First-principles data

When a 0°-aligned PtSe2-on-ZrS2 heterobilayer with AbC-BcA stacking order (stacking listed bottom to top, anions in uppercase, layers strained to a common in-plane lattice constant) is calculated with optB86b-vdW (remark: not checked against measurements), the potential step (top vacuum minus bottom vacuum) is 95.5 mV, the in-plane rigid-layer mode frequency is 13.6 cm-1 and the layer-breathing mode (LBM) frequency for rigid layers is 32.4 cm-1.

When a parallel bilayer of SnS2 on ZrS2 in AbC CaB stacking (stacking listed bottom to top, anions in uppercase, layers strained to a common in-plane lattice constant) is calculated with HSE06-D3(BJ) on r2SCAN+rVV10 geometries (remark: not checked against measurements), the potential step (top vacuum minus bottom vacuum) is 74.9 mV.

When a 3-monolayer WSe2 film with AbA–BcB–CaC stacking order (stacking notation starts at the bottom, capitals mark anions) is calculated with HSE06-D3(BJ) on r2SCAN+rVV10 geometries (remark: not checked against measurements), the potential step (top vacuum minus bottom vacuum) is -88.9 mV and the P_2D (out of plane, positive upward) is -0.787 pC/m.

We ran HSE06-D3(BJ) on r2SCAN+rVV10 geometries on an antiparallel bilayer of CdI2-type PbCl2 on InSe in AbbA AcB stacking (stacking listed bottom to top, anions in uppercase, layers strained to a common in-plane lattice constant) (remark: not checked against measurements) and found that its potential step (top vacuum minus bottom vacuum) is 24.8 mV.

When 4L MoSe2 (AbA BaB AcA CaC) (stacking notation starts at the bottom, capitals mark anions) is calculated with HSE06-D3(BJ) on r2SCAN+rVV10 geometries (remark: not checked against measurements), the potential step (top vacuum minus bottom vacuum) is -47.8 mV and the P_2D (out of plane, positive upward) is -0.423 pC/m.

We ran optB86b-vdW on an AP-stacked MoS2/WS2 vdW heterobilayer (bottom → top, AbA CbC) (stacking listed bottom to top, anions in uppercase, layers strained to a common in-plane lattice constant) (remark: not checked against measurements) and found that its potential step (top vacuum minus bottom vacuum) is 33.3 mV, its in-plane rigid-layer mode frequency is 14.8 cm-1 and its layer-breathing mode (LBM) frequency for rigid layers is 30.6 cm-1.

When a bilayer of GaSe-type In2SSe (Se-In-In-S from the bottom) on InSe in AbbA BaaB stacking (stacking listed bottom to top, anions in uppercase, layers strained to a common in-plane lattice constant) is calculated with HSE06-D3(BJ) on r2SCAN+rVV10 geometries (remark: not checked against measurements), the potential step (top vacuum minus bottom vacuum) is -182.2 mV.

When a bilayer of H-MoSTe (Te-Mo-S from the bottom) on WSe2 in AbA AbA stacking (stacking listed bottom to top, anions in uppercase, layers strained to a common in-plane lattice constant) is calculated with optB86b-vdW (remark: not checked against measurements), the potential step (top vacuum minus bottom vacuum) is -1396.7 mV.

We ran HSE06-D3(BJ) on r2SCAN+rVV10 geometries on monolayer MoSe2 capped with one MoSSe layer (S-Mo-Se, Se facing up) in AbA CaC stacking order (stacking listed bottom to top, anions in uppercase, layers strained to a common in-plane lattice constant) (remark: not checked against measurements) and found that its potential step (top vacuum minus bottom vacuum) is 759.3 mV.

When a 6-layer stack of MoS2 in AbA BcB AbA BcB AbA BcB stacking (sites lettered from the bottom, anions in capitals) is calculated with HSE06-D3(BJ) on r2SCAN+rVV10 geometries (remark: not checked against measurements), the potential step (top vacuum minus bottom vacuum) is -49.1 mV and the P_2D (out of plane, positive upward) is -0.435 pC/m.

We ran HSE06-D3(BJ) on r2SCAN+rVV10 geometries on a 4-layer stack of BN in Ab Ca Ac Cb stacking (stacking notation starts at the bottom, capitals mark anions) (remark: not checked against measurements) and found that its potential step (top vacuum minus bottom vacuum) is 0.0 mV and its P_2D (out of plane, positive upward) is 0.000 pC/m.

When a bilayer of MoSSe (S-Mo-Se from the bottom) in AbA BcB stacking (stacking notation starts at the bottom, capitals mark anions) is calculated with HSE06-D3(BJ) on r2SCAN+rVV10 geometries (remark: not checked against measurements), the potential step (top vacuum minus bottom vacuum) is 1442.0 mV.

When a bilayer of WSSe (Se-W-S from the bottom) on MoSSe (S-Mo-Se from the bottom) in AbA AcA stacking (stacking listed bottom to top, anions in uppercase, layers strained to a common in-plane lattice constant) is calculated with rev-vdW-DF2 (remark: not checked against measurements), the potential step (top vacuum minus bottom vacuum) is 41.1 mV.

We ran rev-vdW-DF2 on 2L WS2 (3R, AbA/BcB) (biaxial strain of +4%, stacking sequence read from the bottom up, capital letters denote anions) (remark: not checked against measurements) and found that its potential step (top vacuum minus bottom vacuum) is -74.5 mV, its in-plane rigid-layer mode frequency is 18.4 cm-1, its layer-breathing mode (LBM) frequency for rigid layers is 30.6 cm-1, its E_VB(K) − E_(VB−1)(K) is 83 meV and its difference in mean electrostatic potential at the atomic sites (upper layer minus lower) is -74.6 mV.

When a bilayer of H-MoSTe (S-Mo-Te from the bottom) on MoSe2 in AbA BcB stacking (stacking listed bottom to top, anions in uppercase, layers strained to a common in-plane lattice constant) is calculated with rev-vdW-DF2 (remark: not checked against measurements), the potential step (top vacuum minus bottom vacuum) is 1282.2 mV, the in-plane rigid-layer mode frequency is 19.7 cm-1 and the layer-breathing mode (LBM) frequency for rigid layers is 31.2 cm-1.

We ran rev-vdW-DF2 on an antiparallel bilayer of Bi2Se3 on InSe midway between AbbA BaCbA and AbbA CbAcB stacking (stacking listed bottom to top, anions in uppercase, layers strained to a common in-plane lattice constant) (remark: not checked against measurements) and found that its potential step (top vacuum minus bottom vacuum) is -1.4 mV.

When a bilayer of WSSe (S-W-Se from the bottom) in AbA AcA stacking (sites lettered from the bottom, anions in capitals) is calculated with rev-vdW-DF2 (remark: not checked against measurements), the potential step (top vacuum minus bottom vacuum) is 1397.7 mV.

We ran optB86b-vdW on an AbA-CbC-stacked bilayer of Janus MoSSe (S-Mo-Se, bottom to top) on WSe2 (stacking listed bottom to top, anions in uppercase, layers strained to a common in-plane lattice constant) (remark: not checked against measurements) and found that its potential step (top vacuum minus bottom vacuum) is 588.1 mV, its in-plane rigid-layer mode frequency is 13.5 cm-1 and its layer-breathing mode (LBM) frequency for rigid layers is 27.1 cm-1.

When a parallel bilayer of WSi2N4 on MoSi2N4 in AbBcBbA AbBcBbA stacking (sites lettered from the bottom, anions in capitals, strained to a common lattice) is calculated with rev-vdW-DF2 (remark: not checked against measurements), the potential step (top vacuum minus bottom vacuum) is 1.2 mV.

When a parallel bilayer of ZrSe2 on GaSe in AbbA CaB stacking (sites lettered from the bottom, anions in capitals, strained to a common lattice) is calculated with HSE06-D3(BJ) on r2SCAN+rVV10 geometries (remark: not checked against measurements), the potential step (top vacuum minus bottom vacuum) is 27.4 mV.

When an AcBbA BcCaB-stacked α-In2Se3 bilayer with the fourfold-coordinated sides facing inward (layers pressed together at 1 GPa, registry given from bottom to top, anions as capital letters) is calculated with rev-vdW-DF2 (remark: not checked against measurements; a layer's own planes slip at some shifts, so it may keep its form only by symmetry), the potential step (top vacuum minus bottom vacuum) is -14.4 mV, the in-plane rigid-layer mode frequency is 15.1 cm-1, the layer-breathing mode (LBM) frequency for rigid layers is 26.8 cm-1 and the difference in mean electrostatic potential at the atomic sites (upper layer minus lower) is -14.6 mV.

We ran rev-vdW-DF2 on an antiparallel bilayer of SnS2 on H-MoTe2 in AbA BaC stacking (sites lettered from the bottom, anions in capitals, strained to a common lattice) (remark: not checked against measurements; rough, as the gap is nearly or fully closed) and found that its potential step (top vacuum minus bottom vacuum) is -236.8 mV, its in-plane rigid-layer mode frequency is 19.8 cm-1 and its layer-breathing mode (LBM) frequency for rigid layers is 30.8 cm-1.

When a 0°-aligned HfS2-on-ZrS2 heterobilayer with AbC-BcA stacking order (stacking listed bottom to top, anions in uppercase, layers strained to a common in-plane lattice constant) is calculated with rev-vdW-DF2 (remark: not checked against measurements), the potential step (top vacuum minus bottom vacuum) is 16.8 mV, the in-plane rigid-layer mode frequency is 10.9 cm-1 and the layer-breathing mode (LBM) frequency for rigid layers is 34.7 cm-1.

We ran optB86b-vdW on an antiparallel PtS2 homobilayer with the stacking sequence AbC AcB (biaxial strain of +2%, stacking sequence read from the bottom up, capital letters denote anions) (remark: not checked against measurements) and found that its potential step (top vacuum minus bottom vacuum) is 102.9 mV, its in-plane rigid-layer mode frequency is 20.5 cm-1, its layer-breathing mode (LBM) frequency for rigid layers is 31.6 cm-1 and its difference in mean electrostatic potential at the atomic sites (upper layer minus lower) is 95.2 mV.